Calculated properties

formula	case	functional	remark	uncorrected E<sub>vac</sub> relative to O<sub>2</sub> at 0 K [eV]
polar Pca2_1 Hf<sub>0.5</sub>Zr<sub>0.5</sub>O<sub>2</sub>(001) slab between the (110) faces of two molybdenum electrodes shorted together	8 cation planes thick, ordered alloy, bcc Mo strained to fit the film, abrupt single-domain model, polarization counted from cubic fluorite, polarized from bottom to top, with one O vacancy in the outermost layer at the top interface, one per 79 Å², neutral cell	RPBE on r2SCAN+rVV10 geometries	not checked against measurements	3.62